Crystal, System, Theory, Remark, "Energy of the transition state relative to the neutral dangling bond alone, H2 in the gas and a hole at the valence edge of 4H-SiC [eV]"
carbon dangling bond with three silicon back bonds near the interface between SiO2 and the polar surfaces of 4H-SiC, "0.8 Å into the 4H-SiC from interface 2, the C face, (000-1), of 4H-SiC against SiO2, total charge +1, reaction: among the atoms of C-H + H on an anion, a step that breaks C-H and C-H and forms H-H", HISS, one path at one site in one model; a more direct path may be much lower; a higher saddle may be missing; the same calculation in HSE06 missed its lab check, 1.02